nickel dinitrate(111) (Pa-3, no. 205) / r2SCAN+U+rVV10 / γ$_{surf}$: 0.40 J m-2
HfAl$_2$S$_4$ (P6$_3$/mmc, no. 194) / r2SCAN+D4 / shear modulus: 22 GPa / elastic modulus (E): 56 GPa
NaV2Mo2O8(AsO4) (P-1) / r2SCAN+rVV10 / volume per atom: 14.6 Å³ per atom
chromium orthoborate (Pnma, no. 62) / r2SCAN+U / compression modulus: 203 GPa
Tutton salt K$_2$Zn(SeO$_4$)$_2$·6H$_2$O / HSE06 / calculated E$_{gap}$: 6.09 eV
Mo$_2$Si$_2$Te$_7$ (C2, no. 5) / r2SCAN+rVV10 / volume per atom: 30.2 Å³ per atom
In$_6$Ni$_{21}$MgN$_7$(21-31) (R-3, no. 148) / RPBE / adsorption energy of atomic oxygen at the GGA-RPBE level: 0.17 eV / RPBE adsorption energy of CO: -1.50 eV / ΔE_O* − ΔE_CO* from RPBE: 1.67 eV
RhPb (P6/mmm), (10-10) surface / r2SCAN+rVV10 / E$_{vac}$ − E$_F$: 4.04 eV
Ga$_8$Pd$_3$Tm$_3$(121) (Immm, no. 71) / r²SCAN / E$_{vac}$ − E$_F$: 4.20 eV
Zr$_3$CsTe$_2$ (P4/nmm, no. 129) / rev-vdW-DF2 / volume per atom: 37.2 Å³ per atom
PbGa$_4$CdRh$_2$Ni$_3$ (P4/nmm, no. 129) / r²SCAN / shear modulus: 45 GPa / elastic modulus (E): 121 GPa
Zn$_{12}$Y(100) (I4/mmm, no. 139) / r²SCAN / γ$_{surf}$: 1.17 J m-2
orthorhombic CaZrO3 (Pnma) / G0W0 with spin-orbit coupling / calculated E$_{gap}$: 6.28 eV
SrLaMnAlO6 (P63/mmc) / r2SCAN+rVV10 / calculated density: 6.10 g cm⁻³ / decomposition energy ΔE$_d$ (compound minus competing phases): 24 meV/atom / cohesive energy (E$_{coh}$): 6.23 eV/atom
MgRaSi (P4/nmm, no. 129) / r²SCAN / E$_{form}$: -0.37 eV/atom
(111) CeCoSn2 surface (P21/m, no. 11) / r²SCAN / r2SCAN E$_{ads}$(NH$_3$, molecular): -0.98 eV